First-principles data

a mean-field microkinetic model on rev-vdW-DF2 (worse than guessing on published processes) gives thermal ALD of Mo on Mo(110) from Mo(CH2CHCHCH2)3, then O3, then H2 (doses: 10 Pa for 2 s then 100 Pa for 10 s then 100 Pa for 10 s, with 5 s purges) (remark: this model missed its lab check; depends on steps whose barriers are unknown; the precursor already loosens a ligand as it lands; the model has no sink for the precursor's carbon, so any that stays limits growth; saturation is unsure, as dense layers rebuild the surface; no growth of Mo, with solid MoO2 favoured; that may be false, as this functional puts deposition too far uphill) a net number of Mo atoms deposited per unit area per cycle at 100 °C of 0.00 atoms/nm² and a net number of Mo atoms deposited per unit area per cycle at 200 °C of 0.00 atoms/nm².